compound & symmetry & system & method & remark & ΔE_sub [eV] \\
\hline
Ba2GeTe2F2 & P-4m2, #115 & Sb at the Te position (Sb_Te), substituted fraction x = 1/8 & r2SCAN meta-GGA & - & 1.4 \\
infinite-layer CuSrO2 & P4/mmm, #123 & Sn at the Cu position (Sn_Cu), substituted fraction x = 1/8 & DFT-LDA & doubtful: it includes the strain energy of another functional's geometry & -1.1 \\
Pd2Au7 & P-31m & In substituting for Au (next to 6 Au and 6 Pd), 1 in 21 & GGA-PBEsol & doubtful & -1.1 \\
Mn3VTe8 & - & Ga at the Mn position (Ga_Mn) in a sheet, substituted fraction x = 1/9 & optB88-vdW & doubtful: it includes the strain energy of another functional's geometry & 0.3 \\
Sn3Si3N8 & C2 & Ga substituting for Si (site 2 of 2), 1 in 6 & r2SCAN meta-GGA & - & 2.2 \\
Ba2NH & P-3m1, #164 & As at the N position (As_N), substituted fraction x = 1/9 & AM05 & doubtful: it includes the strain energy of another functional's geometry & 0.3 \\
Zn2Cd2Se3Te & Cm, #8 & As at the Se position (As_Se) (site 1 of 6), substituted fraction x = 1/12 & PET-OMat-S (machine-learned potential) & - & 1.5 \\
Sr2CaO3 & Fddd & Sb substituting for Ca, 1 in 4 & BLYP & doubtful: it includes the strain energy of another functional's geometry & 7.4 \\
Ti2GeN & R-3m, #166 & Si at the Ge position (Si_Ge), substituted fraction x = 1/7 & r2SCAN meta-GGA & - & 0.1 \\
stannite Cu2HgSiTe4 & I-42m & Pt substituting for Si, 1 in 5 & r2SCAN+SOC & - & 0.5 \\
ZnNa2Ge2Se6 & Fmmm, #69 & As at the Se position (As_Se) (2-fold site), substituted fraction x = 1/24 & GGA-PBEsol & - & 1.6 \\
WB & C2/c & Pt substituting for W, 1 in 14 & SOGGA & doubtful: it includes the strain energy of another functional's geometry & 1.9 \\